Calculated properties

wz-CoO(0001) with 5.7 bridging OH nm⁻², as a model of the native oxide on cobalt, reaction Ru(EtCp)2 → C14H17Ru* + H* (by C-H scission, and then H2O leaves to the gas; Ru(EtCp)2 = bis(ethylcyclopentadienyl)ruthenium) at a full inhibitor layer of acetylacetone (enol) (bound by Hacac + OH* → C5H7O2* + H2O; 2.8 per nm²), in-plane cell area 1.40 nm², pressure of the gas 10 Pa
functional: transition-state theory on optB88-vdW//r2SCAN+rVV10
remark: not checked against measurements; from a constrained structure, not a true saddle; other bonds change too; the highest top is that of the by-product's leaving; the true top may be higher; this method nearly closes the oxide's gap; with estimated vibrations
Arrhenius activation energy at 250 °C, relative to the adsorbed state: 3.00 eV
log10[k(250 °C)/s⁻¹] for the adsorbed precursor state reacting: -15.7
log10 γ (γ = reaction probability per collision) at 250 °C: -25.3

hydroxylated m-ZrO2(-111), bridging OH coverage 4.5 nm⁻², reaction Ru(tmm)(CO)3 → Ru(tmm)(CO)2* + CO (Ru(tmm)(CO)3 = tricarbonyl(trimethylenemethane)ruthenium) at a full inhibitor layer of trimethoxy(propyl)silane (bound by Si(nPr)(OMe)3 + H* → SiC5H13O2* + CH4O; 2.3 per nm²), less one molecule per cell,, in-plane cell area 1.33 nm², pressure of the gas 10 Pa
functional: transition-state theory on optB88-vdW//r2SCAN+rVV10
remark: not checked against measurements; with estimated vibrations
Arrhenius activation energy at 250 °C, relative to the adsorbed state: 1.85 eV
log10[k(250 °C)/s⁻¹] for the adsorbed precursor state reacting: -4.7
log10 γ (γ = reaction probability per collision) at 250 °C: -11.4

β-Si3N4(0001) surface terminated with 6.0 OH nm⁻² and 6.0 NH nm⁻², reaction O-H* + MoCl5 → O-MoCl4* + HCl at a full inhibitor layer of (dimethylamino)trimethylsilane (bound by SiMe3(NMe2) + H* → SiC3H9* + C2H7N; 2.0 per nm²), in-plane cell area 1.50 nm², pressure of the gas 10 Pa
functional: transition-state theory on optB88-vdW//r2SCAN+rVV10
remark: not checked against measurements; from a constrained structure, not a true saddle; the slab has a lower form; with estimated vibrations
Arrhenius activation energy at 400 °C, relative to the adsorbed state: 1.84 eV
log10[k(400 °C)/s⁻¹] for the adsorbed precursor state reacting: -1.6
log10 γ (γ = reaction probability per collision) at 400 °C: -14.8

Mo (110), bare, reaction nPrCOOH → C4H7O* + O* + H* (in which further bonds part too; nPrCOOH = butanoic acid), in-plane cell area 1.12 nm², pressure of the gas 10 Pa
functional: transition-state theory on rev-vdW-DF2//r2SCAN+rVV10
remark: this method missed its lab check on sticking probabilities
Arrhenius activation energy at 250 °C, relative to the adsorbed state: 0.28 eV
log10[k(250 °C)/s⁻¹] for the adsorbed precursor state reacting: 9.8
log10 γ (γ = reaction probability per collision) at 250 °C: 0.0

W (110), bare, reaction Mo(CO)6 → Mo(CO)5* + CO* at a full inhibitor layer of 1,2,4-triazole (bound by triazole → C2H3N3*; 2.7 per nm²), less one molecule per cell,, in-plane cell area 1.48 nm², pressure of the gas 10 Pa
functional: transition-state theory on optB88-vdW//r2SCAN+rVV10
remark: not checked against measurements; an unconfirmed saddle; with estimated vibrations
Arrhenius activation energy at 250 °C, relative to the adsorbed state: 0.73 eV
log10[k(250 °C)/s⁻¹] for the adsorbed precursor state reacting: 6.1
log10 of the back-reaction rate constant in s⁻¹ at 250 °C: 11.8
log10(forward TOF / s⁻¹) at 250 °C, without the back reaction: 4.1

OH-covered Cu2O(100) (5.6 bridging OH per nm²), a model for native Cu oxide, reaction C5H7O2* + H2O → Hacac + OH* at a full inhibitor layer of acetylacetone (enol) (bound by Hacac + OH* → C5H7O2* + H2O; 2.8 per nm²), in-plane cell area 1.43 nm², pressure of the gas 10 Pa
functional: transition-state theory on rev-vdW-DF2//r2SCAN+rVV10
remark: r2SCAN+rVV10 missed its lab check on layers' densities and losses; a higher saddle may lie on the way; the saddle covers only part of the step; the top comes before the co-reactant splits
Arrhenius activation energy at 250 °C, relative to the adsorbed state: 0.87 eV
log10[k(250 °C)/s⁻¹] for the adsorbed precursor state reacting: 4.1
log10 of the back-reaction rate constant in s⁻¹ at 250 °C: 4.0
log10 γ (γ = reaction probability per collision) at 250 °C: -9.0

a-HfO2 with a surface OH coverage of 6.7 per nm², reaction O-H* + HfCp2Me2 → O-Hf(C5H5)2Me* + CH4 (HfCp2Me2 = bis(cyclopentadienyl)dimethylhafnium) at a full inhibitor layer of acetic acid (bound by AcOH + OH* → C2H3O2* + H2O; 6.7 per nm²), less one molecule per cell,, in-plane cell area 1.19 nm², pressure of the gas 10 Pa
functional: transition-state theory on r2SCAN+rVV10
remark: not checked against measurements; a surface atom is drawn up, over an unknown barrier; an unconfirmed saddle; one patch of a glass that a learned potential made; with estimated vibrations
Arrhenius activation energy at 250 °C, relative to the adsorbed state: 1.29 eV
log10 of the forward prefactor in s⁻¹ at 250 °C, with the adsorbed state as the initial state: 11.6
log10[k(250 °C)/s⁻¹] for the adsorbed precursor state reacting: -0.8
log10 of the back-reaction rate constant in s⁻¹ at 250 °C: -10.6
log10 γ (γ = reaction probability per collision) at 250 °C: -12.6

Ru (0001), bare, reaction HfCl4 → HfCl3* + Cl* at a full inhibitor layer of aniline (bound by aniline → C6H6N* + ½ H2; 1.9 per nm²), less one molecule per cell,, in-plane cell area 1.57 nm², pressure of the gas 10 Pa
functional: transition-state theory on r2SCAN+rVV10
remark: not checked against measurements; with estimated vibrations
Arrhenius activation energy at 250 °C, relative to the adsorbed state: 0.65 eV
log10 of the forward prefactor in s⁻¹ at 250 °C, with the adsorbed state as the initial state: 13.1
log10[k(250 °C)/s⁻¹] for the adsorbed precursor state reacting: 6.9
log10 of the back-reaction rate constant in s⁻¹ at 250 °C: 11.0
log10(forward TOF / s⁻¹) at 250 °C, without the back reaction: 4.1